Computed values

At the GGA-PBEsol level, RhAlCu2 (space group No. 25) (biaxially strained by -3% in the (001) plane, cell otherwise fixed) shows an electronic density of states near the Fermi level (within about 0.2 eV) of 0.387 states/eV per atom, an energy difference ΔE with respect to the unstrained lattice of 31.54 meV atom⁻¹ and an average in-plane stress (tensile positive) of -14.28 GPa.
According to vdW-DF-cx, CaLaIr4As4 (space group P4/mmm) (+4.5% biaxial strain in the (001) plane, other dimensions held) has an electronic density of states near the Fermi level (within about 0.2 eV) of 0.737 states/eV per atom.
At the rMS-RPBEl level, SrZnSn (space group P-6m2) shows an electronic density of states near the Fermi level (within about 0.2 eV) of 0.416 states/eV per atom.
At the vdW-DF level, WCoRu3 (space group No. 8) shows an electronic density of states near the Fermi level (within about 0.2 eV) of 1.011 states/eV per atom.
According to LDA, tetragonal rutile vanadium(IV) oxide (+1.5% shear deformation between [001] and [100]) has an electronic density of states near the Fermi level (within about 0.2 eV) of 0.533 states/eV per atom, a spin polarisation in the vicinity of the Fermi level of 83.55 % and a largest atomic spin magnetic moment of 1.117 μ_B.
At the r²SCAN level, Au5NiBi (space group No. 123) shows an electronic density of states near the Fermi level (within about 0.2 eV) of 0.498 states/eV per atom.
According to HSE, VS2 (vanadium(IV) sulfide) (space group No. 166) (remark: not the ground state; doubtful) has an electronic density of states near the Fermi level (within about 0.2 eV) of 0.591 states/eV per atom and an average vF of 3.908 10⁵ m/s.
According to r2SCAN+SOC, Sr2PtLi (space group No. 160) (at the lattice parameters of Sr2PtZn) has an electronic density of states near the Fermi level (within about 0.2 eV) of 0.640 states/eV per atom.
At the rev-vdW-DF2 level, Ge3S2Te4 (space group No. 156) (at p = 1 GPa) shows an electronic density of states near the Fermi level (within about 0.2 eV) of 0.682 states/eV per atom.
At the GGA-PBEsol level, AlB2 (aluminium diboride) (space group No. 191) shows an electronic density of states near the Fermi level (within about 0.2 eV) of 0.125 states/eV per atom.
At the PBEsol+SOC level, Ru3Ge (space group No. 194) shows an electronic density of states near the Fermi level (within about 0.2 eV) of 1.505 states/eV per atom.
According to SOGGA, Ca3CePd4 (space group No. 123) has an electronic density of states near the Fermi level (within about 0.2 eV) of 1.090 states/eV per atom, a spin polarisation in the vicinity of the Fermi level of 44.39 % and a largest atomic spin magnetic moment of 0.472 μ_B.
According to LDA, W3Nb (space group No. 63) (at the lattice parameters of Ta3Nb) (remark: doubtful) has an electronic density of states near the Fermi level (within about 0.2 eV) of 0.390 states/eV per atom.
At the r2SCAN+SOC level, HfNb3C3Si (space group No. 160) shows an electronic density of states near the Fermi level (within about 0.2 eV) of 0.451 states/eV per atom.
According to r²SCAN, SrAu3Sn (space group P4/nmm) has an electronic density of states near the Fermi level (within about 0.2 eV) of 0.413 states/eV per atom.
At the PBEsol+SOC level, CaRh2O6 (space group P-31m) shows an electronic density of states near the Fermi level (within about 0.2 eV) of 0.847 states/eV per atom, a largest atomic spin magnetic moment of 0.570 μ_B and a largest magnitude of the atomic orbital moment μL of 0.009 μ_B.